Computed values

r²SCAN predicts that Ba₂SSe₃Te₂ [Fmm2, No. 42] (remark: doubtful: the cell and its end members may not have kept one structure) has an E_mix (ref. BaTeSe₂ and BaTeS₂, both P4mm) of 6.896 meV/atom.
mBEEF predicts that BaSSeTe [Pmm2, No. 25] (remark: doubtful: the cell and its end members may not have kept one structure) has an E_mix (ref. BaTeSe₂ and BaTeS₂, both P4mm) of 11.77 meV/atom.